Computed values

1. Mg3Zr2TaZn3Sn3 in P-1, P-1 atomic arrangement with 56% mixed pairs: r2SCAN mass per unit volume 7.191 g/cm³, mean nearest-neighbour distance 2.930 angstrom, lattice parameter a 6.049 angstrom, b-axis length 9.334 angstrom, c 9.527 angstrom
2. Cu2CdGeSe2Te2 in Fmm2: r2SCAN mass per unit volume 5.827 g/cm³, mean nearest-neighbour distance 2.500 angstrom, lattice parameter a 8.449 angstrom, b-axis length 8.494 angstrom, c 11.52 angstrom, average nearest-neighbor distance at the 4-coordinate Ge site 2.524 angstrom